We ran r2SCAN meta-GGA on CuPS4Sr in Ama2 and found that its magnetization M is 0.00 μB/atom.